Computed values

Task: estimate the LDA result for Sn_Ge (next to 4 Ge) in tetragonal Ge2Si (space group I-4m2) (sublattice concentration 1/20).
Answer: ΔE_sub 0.31 eV

Q: What does PBEsol give for Cu substituting for Ag in chalcopyrite AgAlS2 (space group I-42d) (1 in 8)?
A: The ΔE_sub is -0.11 eV.